r2SCAN+rVV10 shifted to the HSE06 gap gives K2Ca3Br8 [C2/m] a direct-transition absorption onset at α = 1 × 10⁴ cm⁻¹ of 5.99 eV, a computed absorption onset energy minus bandgap of 0.14 eV, a direct-transition absorption onset at α = 10 × 10⁴ cm⁻¹ of 6.45 eV, a direct absorption coefficient at 589 nm of 0.00 per μm and an ideal PCE at 0.5 μm absorber thickness (direct transitions only) of 0.0 %.
r²SCAN predicts that Ni5InAs [P4/mmm] has a K_0 of 175 GPa.